gallium arsenide (F-43m), tellurium on the arsenic sublattice at the As-core 30° Shockley partial dislocation, Burgers vector 1/6⟨112⟩, line along ⟨110⟩, glide plane (111), core structure: glide set, with its core atoms paired along the line, one defect per 16.0 Å of line | r2SCAN (remark: not checked against measurements; includes the potential of a charged line, which depends on the cell) | (+1/-1) transition level above the bulk valence band maximum for the defect at the dislocation core 0.25 eV
silicon (Fd-3m), boron interstitial at the Lomer edge dislocation, Burgers vector 1/2⟨110⟩, line along ⟨110⟩, glide plane (001), core structure: 5/7 ring, one defect per 15.4 Å of line | r2SCAN (remark: not checked against measurements; the crystal between the cell's cores is strongly sheared) | (0/-1) transition level above the bulk valence band maximum for the defect at the dislocation core 0.26 eV | Fermi level above the bulk VBM at which the defect in the bulk changes between charge states +1 and -1 0.64 eV